DFT results

LDA predicts that AlB2-type ScB2 (+1.6% biaxial strain in the (0001) plane, other dimensions held) has a density of states within about 0.2 eV of the Fermi level of 0.305 states/eV per atom, a mean Fermi velocity of 5.989 10⁵ m/s, an energy relative to the unstrained cell of 8.815 meV/atom and a mean in-plane stress, positive in tension of 8.881 GPa.

PBEsol predicts that TlCaSbBr3Cl3 [P1] has a mean electronic relative permittivity of 4.002 and a long-wavelength refractive index (mean over directions) of 2.001.